Computed values

Crystal & Symmetry & Functional & Colour parameter L* & a* (CIELAB colour) & CIELAB yellow-blue coordinate b* & C* (CIELAB color) \\
\hline
MgPd4Ag & Cmmm & r2SCAN & 82 & 0.00 & 5 & 5 \\
Ba$_{2}$Pd$_{6}$AuSi & C2/m & r2SCAN & 77 & 1 & 0.00 & 1 \\
ErZnGa & P63mc & r2SCAN & 79 & 3 & 9 & 9 \\
ScTa$_{2}$Ru$_{2}$ & Cmcm & r2SCAN & 80 & 0.00 & -2 & 2 \\
La5CoBi2 & Pbam & r2SCAN+rVV10 & 72 & 0.00 & 1 & 1 \\
Hf4Cu2S & C2/m & r2SCAN & 75 & 1 & 7 & 7 \\
Mg$_{4}$Ag$_{15}$In & P4/mmm & r2SCAN & 91 & 6 & 15 & 16 \\
RhIrBi6 & P-1 & r2SCAN+rVV10 & 82 & 0.00 & 2 & 2 \\
CaAg$_{2}$Au & Cmcm & r2SCAN & 86 & -1 & 0.00 & 1 \\
AgCu2SnTe4 & I-42m & r2SCAN+rVV10 & 56 & 2 & -8 & 8 \\
SbSe$_{2}$ & Cmcm & r2SCAN+rVV10 & 80 & 0.00 & -3 & 3 \\
Y$_{3}$NiAl & Pnma & r2SCAN & 79 & 0.00 & 0.00 & 0.00 \\
AuSnS$_{2}$ & R-3m & r2SCAN+rVV10 & 61 & 1 & 7 & 7 \\
Ti$_{2}$CTe$_{2}$ & P-3m1 & r2SCAN+rVV10 & 73 & -3 & 0.00 & 3 \\
tetragonal elemental tantalum & P-42$_{1}$m & r2SCAN & 82 & -1 & 3 & 3 \\
Np$_{2}$Se$_{5}$ & P4$_{2}$/nmc & r2SCAN & 61 & 12 & 3 & 12 \\
Cu$_{2}$SF & R-3m & r2SCAN & 49 & -25 & 0.00 & 25 \\
Y3Ni3Zn & Cmcm & r2SCAN & 78 & 0.00 & 0.00 & 1 \\
ScNiIr$_{2}$B & P4/mmm & r2SCAN & 78 & 0.00 & 4 & 4 \\
YMg$_{9}$Au$_{3}$ & C2/m & r2SCAN & 86 & 0.00 & 0.00 & 0.00 \\
SrRhZnGa & R3m & r2SCAN & 77 & 1 & 2 & 2 \\
CaRuP & P4/nmm & r2SCAN & 72 & -1 & 6 & 6 \\
Ca$_{2}$HfIr$_{4}$Ge$_{3}$ & P-4m2 & r2SCAN & 73 & 6 & 2 & 6 \\
GaAlBi$_{2}$ & I-42d & r2SCAN+rVV10 & 69 & 5 & 0.00 & 5 \\
YAg & Pnma & r2SCAN & 76 & 2 & 5 & 5 \\
SrAu$_{6}$Ga$_{2}$ & C2/m & r2SCAN & 85 & 0.00 & 7 & 7 \\
Y$_{2}$MgIn$_{2}$ & P4/mbm & r2SCAN & 75 & 0.00 & 1 & 1 \\
CaIn(BO$_{3}$)$_{2}$ & R-3 & r2SCAN & 29 & 6 & 7 & 9 \\
Sc$_{4}$MgAg & P4/mmm & r2SCAN & 80 & -4 & 6 & 7 \\
AcTl$_{2}$O & P4/nmm & r2SCAN+rVV10 & 83 & -4 & 7 & 8 \\
potassium hexafluoroplatinate(V) (KPtF$_{6}$) & R-3 & r2SCAN & 44 & -12 & 11 & 16 \\
SrTiPt2Zn & I-4m2 & r2SCAN & 72 & 6 & -7 & 9 \\